triclinic Ba₆Mo₅O₂₀(AsO₄) (P1̄) was studied in HSE06, where its calculated Eg equals 1.94 eV.
Within r2SCAN+rVV10, orthorhombic TlO(OH) (Pmn2₁) is found to have a volumetric mass density of 8.84 g/cc, a formation energy with respect to competing phases of -7 meV/atom and a cohesive energy Ec of 3.54 eV/atom.
orthorhombic cobalt ditelluride (Pnnm) was studied in r2SCAN+rVV10, where its maximum atomic magnetic moment μ_max equals 1.15 μB, its μ_0M_s equals 0.18 T, its magnitude of the spin polarisation of the Fermi-level density of states equals 100 % and its magnetic energy difference ΔE = E_other − EFM (lowest-energy other order) equals 87 meV per magnetic atom.
triclinic Zn₈Ti₁₂N₉ (P1̄) was studied in r2SCAN, where its formation enthalpy equals -1.29 eV/atom.
Within r2SCAN, hexagonal Nb₅Si₃P (P6₃/mcm) is found to have a formation enthalpy of -0.69 eV/atom.
Within r2SCAN, tetragonal GaAl₄N₅ (I4̄) is found to have a cell volume per atom of 10.6 Å³/atom.
triclinic SrNbO₃ (P1̄) was studied in r2SCAN, where its calculated Eg equals 1.06 eV.
Ta48Ge15Se (P1) was studied in r2SCAN, where its modulus of rigidity equals 81 GPa and its Young's modulus equals 217 GPa.
Cu3GeS4 (I-42m) was studied in r2SCAN, where its total magnetic moment per atom equals 0.00 μB per atom.
rhombohedral La₂FeAlO₆ (R32) was studied in r2SCAN, where its calculated Eg equals 2.03 eV.
A (101) slab of tetragonal Ba₁₀CuB₅N₁₂ (P4₂/mnm) was studied in r2SCAN (remark: may be polar), where its γ_surf equals 0.71 J m-2.
Within r2SCAN, tetragonal BaSm₂PdO₅ (P4/mbm) is found to have a bulk modulus B0 of 140 GPa.
Within r2SCAN+rVV10, Au3VTe4 (P-43m) is found to have a total magnetic moment per atom of 0.00 μB per atom.
Within HSE06, as a correction to r2SCAN+rVV10, a (100) slab of monoclinic SbO(SO₄)F (P2₁/c) is found to have a HSE06 ionization potential of 10.81 eV and a depth of the HSE06 conduction band edge below the vacuum level at the most stable surface of 5.99 eV.
Within HSE06, rhombohedral Cs₃Bi₂Cu₃O₆ (R3̄m) is found to have a total magnetic moment per atom of 0.00 μB per atom.
Zr3SiC2 (P63/mmc) was studied in r2SCAN, where its cell volume per atom equals 15.2 Å³/atom.